| crystal | space group | theory | density ρ [g cm⁻³] |
|---|---|---|---|
| Sn2SiSe4 | Cm | r2SCAN+rVV10 | 4.68 |
| Pt2YGeSi | P4/nmm | DFT-r2SCAN | 10.8 |